r²SCAN ΔSCF gives a Zn atom (with a share of the trapped electrons; neighbours O at 2.02, 2.02 and 2.03 Å; nearest metal In at 2.50 Å; 5.41 Å from the defect) at an O vacancy holding one H (charge -1; as H on metal; the missing O was bonded to 1 In and 3 Zn; nearest metals Zn at 1.7 Å, Zn at 1.9 Å, Zn at 2.6 Å, In at 3.1 Å and Ga at 3.3 Å) in amorphous InGaZnO4 (remark: not checked against measurements; a learned potential made the glass; metals trap two of the electrons, and in HSE06 such forms are almost never as stable as charge +1; without the cell's charged background, about 0.2 eV higher per unit of positive charge) a Zn 2p core-level binding energy shift relative to the Zn average in the defect-free film of 0.23 eV.